Computed values

Calculations on AsAuClP (R3m) with DFT-PBE yield a density of states within about 0.2 eV of the Fermi energy of 0.279 states/eV per atom and a mean carrier speed at the Fermi energy of 2.565 10⁵ m/s.
Calculations on AlAs2CuLi2 (R3m) with DFT-PBEsol yield a density of states within about 0.2 eV of the Fermi energy of 0.065 states/eV per atom.
Calculations on Pd2Si (P-62m) with WC yield a density of states within about 0.2 eV of the Fermi energy of 0.207 states/eV per atom.
With rVV10, we obtain for Ag (C2/m) (+1.2% biaxial strain in the (001) plane) a density of states within about 0.2 eV of the Fermi energy of 0.279 states/eV per atom, a mean carrier speed at the Fermi energy of 13.83 10⁵ m/s, a strain-induced change in total energy of 1.192 meV atom⁻¹ and a mean in-plane stress σ∥ (positive = tensile) of 0.683 GPa.